Task: estimate the LDA result for F2 Hf1 Mo1 O4 in Pmmm (at 2 GPa).
Answer: density of states within about 0.2 eV of the Fermi energy 0.244 states/eV per atom

Task: estimate the revPBE result for alpha-Ti.
Answer: density of states within about 0.2 eV of the Fermi energy 1.098 states/eV per atom and Fermi velocity averaged over the Fermi surface 2.713 10⁵ m/s

Q: What does PW91 give for Bi1 Cl1 Hg2 in R3m?
A: The density of states within about 0.2 eV of the Fermi energy is 0.201 states/eV per atom.

Task: estimate the PBEsol result for ordered Ge0.5Si2Sn0.5C2 in Imm2 (ε_biax = +3% in the (001) plane) (remark: doubtful: the k-mesh, or the interpolation on it, may be too coarse).
Answer: density of states within about 0.2 eV of the Fermi energy 0.143 states/eV per atom